Ba3Sc4O9 (space group R-3m) / PBEsol / C33: 275.8 GPa / C44: 45.61 GPa / Poisson's ratio (Hill): 0.280 / longitudinal acoustic velocity (polycrystalline average): 6.367 km s⁻¹ / v_t (polycrystal): 3.522 km s⁻¹ / Debye characteristic temperature from elastic data: 483.4 K
hexagonal TiMoCAs (space group P6_3mc) / PBEsol / C33: 315.9 GPa / C44: 169.8 GPa / Poisson's ratio (Hill): 0.263 / longitudinal acoustic velocity (polycrystalline average): 7.045 km s⁻¹ / v_t (polycrystal): 3.994 km s⁻¹ / Debye characteristic temperature from elastic data: 564.0 K
Ti2NbW3N6 (space group R3) / PBEsol / C33: 844.3 GPa / C44: 286.3 GPa / Poisson's ratio (Hill): 0.237 / longitudinal acoustic velocity (polycrystalline average): 7.560 km s⁻¹ / v_t (polycrystal): 4.439 km s⁻¹ / Debye characteristic temperature from elastic data: 683.7 K
SrPt3In2 (space group P6/mmm) / PBEsol / C33: 270.9 GPa / C44: 53.68 GPa / Poisson's ratio (Hill): 0.292 / longitudinal acoustic velocity (polycrystalline average): 4.074 km s⁻¹ / v_t (polycrystal): 2.209 km s⁻¹ / Debye characteristic temperature from elastic data: 268.3 K
tetragonal HfZrTi2N4 (space group I4/mmm) / PBEsol / C33: 626.0 GPa / C44: 141.6 GPa / Poisson's ratio (Hill): 0.236 / longitudinal acoustic velocity (polycrystalline average): 7.944 km s⁻¹ / v_t (polycrystal): 4.669 km s⁻¹ / Debye characteristic temperature from elastic data: 701.7 K
trigonal Hf3ZrN2S2 (space group P3m1) / PBEsol / C33: 323.5 GPa / C44: 146.7 GPa / Poisson's ratio (Hill): 0.267 / longitudinal acoustic velocity (polycrystalline average): 5.673 km s⁻¹ / v_t (polycrystal): 3.198 km s⁻¹ / Debye characteristic temperature from elastic data: 438.0 K
tetragonal K5AgO2S (space group P4/mmm) / HSE06 / C33: 63.54 GPa / C44: 7.74 GPa / Poisson's ratio (Hill): 0.304 / longitudinal acoustic velocity (polycrystalline average): 4.161 km s⁻¹ / v_t (polycrystal): 2.209 km s⁻¹ / Debye characteristic temperature from elastic data: 242.4 K
MgCdRh2N2 (space group P4/mmm) / HSE06 / C33: 681.1 GPa / C44: 38.52 GPa / Poisson's ratio (Hill): 0.333 / longitudinal acoustic velocity (polycrystalline average): 5.344 km s⁻¹ / v_t (polycrystal): 2.676 km s⁻¹ / Debye characteristic temperature from elastic data: 374.4 K
rhombohedral Sc2In2S (space group R-3m) / HSE06 / C33: 156.6 GPa / C44: 19.98 GPa / Poisson's ratio (Hill): 0.315 / longitudinal acoustic velocity (polycrystalline average): 4.555 km s⁻¹ / v_t (polycrystal): 2.367 km s⁻¹ / Debye characteristic temperature from elastic data: 279.4 K
Ga2AlBSb4 (space group P-42m) / r2SCAN / C33: 99.46 GPa / C44: 49.48 GPa / Poisson's ratio (Hill): 0.234 / Vickers hardness (empirical model): 6.126 GPa / longitudinal acoustic velocity (polycrystalline average): 4.706 km s⁻¹ / v_t (polycrystal): 2.773 km s⁻¹
hexagonal ordered W0.6Mo0.4C (space group P-6m2) / PBEsol / C33: 954.5 GPa / C44: 303.2 GPa / Poisson's ratio (Hill): 0.207 / longitudinal acoustic velocity (polycrystalline average): 7.719 km s⁻¹ / v_t (polycrystal): 4.691 km s⁻¹ / Debye characteristic temperature from elastic data: 710.6 K
tetragonal Ti5Cu (space group P4/mmm) / PBEsol / C33: 157.3 GPa / C44: 74.91 GPa / direction-averaged Drude plasma frequency: 3.505 eV / Drude ħω_p (ab-plane component): 3.817 eV / c-axis Drude plasma frequency: 2.778 eV / ρ × λ (directional average): 11.02 10⁻¹⁶ Ω m²
tetragonal Nb5Cu (space group P4/mmm) / PBEsol / C33: 270.6 GPa / C44: 31.65 GPa / Poisson's ratio (Hill): 0.390 / longitudinal acoustic velocity (polycrystalline average): 5.210 km s⁻¹ / v_t (polycrystal): 2.211 km s⁻¹ / Debye characteristic temperature from elastic data: 292.1 K
tetragonal YRh2GeAs (space group I4mm) / PBEsol / C33: 237.7 GPa / C44: 60.73 GPa / Poisson's ratio (Hill): 0.314 / longitudinal acoustic velocity (polycrystalline average): 5.203 km s⁻¹ / v_t (polycrystal): 2.712 km s⁻¹ / Debye characteristic temperature from elastic data: 351.3 K
hexagonal HfZrMoN3 (space group P-6m2) / PBEsol / C33: 491.6 GPa / C44: 75.27 GPa / Poisson's ratio (Hill): 0.332 / longitudinal acoustic velocity (polycrystalline average): 6.532 km s⁻¹ / v_t (polycrystal): 3.276 km s⁻¹ / Debye characteristic temperature from elastic data: 492.7 K
trigonal RbMgSbCl6 (space group P312) / PBEsol / C33: 14.77 GPa / C44: 6.50 GPa / Poisson's ratio (Hill): 0.334 / longitudinal acoustic velocity (polycrystalline average): 2.983 km s⁻¹ / v_t (polycrystal): 1.490 km s⁻¹ / Debye characteristic temperature from elastic data: 158.0 K
Na2TlBiI6 (space group R3) / PBEsol / C33: 19.36 GPa / C44: 6.20 GPa / Poisson's ratio (Hill): 0.362 / longitudinal acoustic velocity (polycrystalline average): 1.981 km s⁻¹ / v_t (polycrystal): 0.922 km s⁻¹ / Debye characteristic temperature from elastic data: 89.84 K
tetragonal Pd7In (space group I4/mmm) / PBEsol / C33: 225.5 GPa / C44: 81.69 GPa / Poisson's ratio (Hill): 0.373 / longitudinal acoustic velocity (polycrystalline average): 4.668 km s⁻¹ / v_t (polycrystal): 2.099 km s⁻¹ / Debye characteristic temperature from elastic data: 285.4 K
tetragonal Sr4Ir4AlCdSi2 (space group I4mm) / PBEsol / C33: 46.47 GPa / C44: 26.86 GPa / Poisson's ratio (Hill): 0.208 / longitudinal acoustic velocity (polycrystalline average): 3.526 km s⁻¹ / v_t (polycrystal): 2.142 km s⁻¹ / Debye characteristic temperature from elastic data: 246.5 K
hexagonal BaHSI (space group P6_3mc) / WC / C33: 29.19 GPa / C44: 7.08 GPa / Poisson's ratio (Hill): 0.369 / longitudinal acoustic velocity (polycrystalline average): 2.666 km s⁻¹ / v_t (polycrystal): 1.216 km s⁻¹ / Debye characteristic temperature from elastic data: 128.0 K
trigonal CoAuIn3 (space group P3m1) / PBEsol / C33: 194.2 GPa / C44: 45.08 GPa / direction-averaged Drude plasma frequency: 4.165 eV / Drude ħω_p (ab-plane component): 4.583 eV / c-axis Drude plasma frequency: 3.165 eV / ρ × λ (directional average): 19.05 10⁻¹⁶ Ω m²
hexagonal KInO2 (space group P6_3/mmc) / LDA / C33: 184.3 GPa / C44: 47.39 GPa / Poisson's ratio (Hill): 0.275 / longitudinal acoustic velocity (polycrystalline average): 5.775 km s⁻¹ / v_t (polycrystal): 3.218 km s⁻¹ / Debye characteristic temperature from elastic data: 443.4 K
MoNb2W3 (space group P4/mmm) / PBEsol / C33: 454.6 GPa / C44: 105.2 GPa / Poisson's ratio (Hill): 0.308 / longitudinal acoustic velocity (polycrystalline average): 5.467 km s⁻¹ / v_t (polycrystal): 2.879 km s⁻¹ / Debye characteristic temperature from elastic data: 379.2 K
tetragonal LaCu2AsP (space group I4mm) / PBEsol / C33: 129.4 GPa / C44: 42.86 GPa / direction-averaged Drude plasma frequency: 4.487 eV / Drude ħω_p (ab-plane component): 3.583 eV / c-axis Drude plasma frequency: 5.892 eV / ρ × λ (directional average): 17.35 10⁻¹⁶ Ω m²
tetragonal BaLa2Hg3 (space group P4/mmm) / PBEsol / C33: 64.40 GPa / C44: 23.19 GPa / Poisson's ratio (Hill): 0.323 / longitudinal acoustic velocity (polycrystalline average): 2.720 km s⁻¹ / v_t (polycrystal): 1.390 km s⁻¹ / Debye characteristic temperature from elastic data: 148.9 K
rhombohedral CdNSe3 (space group R-3) / rVV10 / C33: 41.21 GPa / C44: 7.62 GPa / Poisson's ratio (Hill): 0.351
tetragonal ordered Ga0.2Al0.8N (space group I4/m) / r2SCAN / C33: 450.8 GPa / C44: 313.2 GPa / Poisson's ratio (Hill): 0.180 / longitudinal acoustic velocity (polycrystalline average): 10.80 km s⁻¹ / v_t (polycrystal): 6.744 km s⁻¹ / Debye characteristic temperature from elastic data: 1085 K
tetragonal YRh2PtB (space group P4/mmm) / PBEsol / C33: 390.3 GPa / C44: 59.30 GPa / Poisson's ratio (Hill): 0.317 / longitudinal acoustic velocity (polycrystalline average): 5.279 km s⁻¹ / v_t (polycrystal): 2.735 km s⁻¹ / Debye characteristic temperature from elastic data: 372.6 K
hexagonal LaNiBi (space group P6_3/mmc) / HSE06 / C33: 96.42 GPa / C44: 40.76 GPa / Poisson's ratio (Hill): 0.337 / longitudinal acoustic velocity (polycrystalline average): 3.585 km s⁻¹ / v_t (polycrystal): 1.779 km s⁻¹ / Debye characteristic temperature from elastic data: 204.0 K
trigonal BaLu2O3 (space group P-3m1) / HSEsol+SOC / C33: 170.4 GPa / C44: 75.23 GPa / Poisson's ratio (Hill): 0.155 / longitudinal acoustic velocity (polycrystalline average): 4.054 km s⁻¹ / v_t (polycrystal): 2.590 km s⁻¹ / Debye characteristic temperature from elastic data: 343.9 K
tetragonal HfNbTi2N4 (space group I4/mmm) / PBEsol / C33: 668.1 GPa / C44: 131.7 GPa / Poisson's ratio (Hill): 0.254 / longitudinal acoustic velocity (polycrystalline average): 7.908 km s⁻¹ / v_t (polycrystal): 4.543 km s⁻¹ / Debye characteristic temperature from elastic data: 692.5 K
rhombohedral Ca2Pd3Si (space group R-3m) / HISS / C33: 190.2 GPa / C44: 21.29 GPa / Poisson's ratio (Hill): 0.334 / longitudinal acoustic velocity (polycrystalline average): 4.760 km s⁻¹ / v_t (polycrystal): 2.376 km s⁻¹ / Debye characteristic temperature from elastic data: 300.8 K